DFT results

According to B2GP-PLYP-D3(BJ)//ωB97X-D3(BJ), gas-phase WH$_{3}$ fragmenting into WH$_{2}$ and atomic hydrogen (remark: not checked against measurements) has a bond dissociation energy (BDE) at 0 K of 2.86 eV.

At the B2GP-PLYP-D3(BJ)//ωB97X-D3(BJ) level, the gas-phase dissociation SiH(NHtBu)2 → SiH(NHtBu) + NHtBu (remark: not checked against measurements) shows a bond dissociation energy (BDE) at 0 K of 2.51 eV.

According to B2GP-PLYP-D3(BJ)//ωB97X-D3(BJ), the gas-phase dissociation ScH(vinyl)2 → Sc(vinyl)2 + H (remark: not checked against measurements) has a bond dissociation energy (BDE) at 0 K of 3.18 eV.

According to ωB97M-V//ωB97X-D3(BJ), gas-phase CF$_{3}$CH$_{2}$I fragmenting into CF$_{3}$CHI and atomic hydrogen (parent molecule: 1,1,1-trifluoro-2-iodoethane) (remark: not checked against measurements) has a bond dissociation energy (BDE) at 0 K of 4.27 eV.

At the r2SCAN-D4//ωB97X-D3(BJ) level, gas-phase MoCl(OH) fragmenting into Mo(OH) and atomic chlorine (remark: not checked against measurements) shows a bond dissociation energy (BDE) at 0 K of 4.23 eV.

According to PBE0-D3(BJ)//ωB97X-D3(BJ), the gas-phase dissociation GaMe2(NHMe) → GaMe2 + NHMe (remark: not checked against measurements) has a bond dissociation energy (BDE) at 0 K of 3.52 eV.

At the r2SCAN-D4//ωB97X-D3(BJ) level, the gas-phase dissociation MoO(acac) → Mo(acac) + O (acac: acetylacetonato) (remark: not checked against measurements; a ground state's spin is unsure) shows a bond dissociation energy (BDE) at 0 K of 7.30 eV.

At the B2GP-PLYP-D3(BJ)//ωB97X-D3(BJ) level, gas-phase Nb(OH)₃ fragmentation yielding Nb(OH)₂ and OH (remark: not checked against measurements; a ground state's spin is unsure) shows a bond dissociation energy (BDE) at 0 K of 4.53 eV.

At the CCSD(T)//ωB97X-D3(BJ) level, the gas-phase dissociation AlMe(nBu) → AlMe + nBu (remark: not checked against measurements) shows a bond dissociation energy (BDE) at 0 K of 1.63 eV.

According to ωB97M-V//ωB97X-D3(BJ), the gas-phase dissociation SiHI2 → SiHI + I (remark: not checked against measurements) has a bond dissociation energy (BDE) at 0 K of 1.73 eV.

At the PBE0-D3(BJ)//ωB97X-D3(BJ) level, gas-phase VOF$_{3}$ fragmenting into VF$_{3}$ and atomic oxygen (remark: not checked against measurements) shows a bond dissociation energy (BDE) at 0 K of 5.30 eV.

At the ωB97M-V//ωB97X-D3(BJ) level, the gas-phase dissociation InH2Me → InHMe + H (remark: not checked against measurements) shows a bond dissociation energy (BDE) at 0 K of 3.06 eV.